Calculated properties

[r²SCAN] LuU4O4S5 in I4/mmm: net magnetic moment = 0.6 μB per atom
[r²SCAN] Ca2NiGa3 in No. 8: interband ε2 (3 eV) = 12, interband ε2 (5 eV) = 5.6
[r²SCAN] MgTi2NiPt2Zn2 in No. 115: volume = 15 Å³ per atom
[r2SCAN+U+rVV10] CoPuBr6 in No. 12: electron density of states mass = 16 m_e, effective density of conduction states at 300 K = 1.6e+21 per cm³, distance to the next conduction band of its spin = 0.30 eV, hole mass = 4.4 m_e, hole density of states mass = 6.7 m_e, effective density of valence states at 300 K = 4.4e+20 per cm³